Computed values

monoclinic La4Li4SiGe5 (Cm, #8); HSE06 (remark: doubtful: it includes the strain energy of another functional's geometry); energy of mixing from Li2La2Ge3 and Li2La2Si3 in the Cmcm structure: -5.194 meV/atom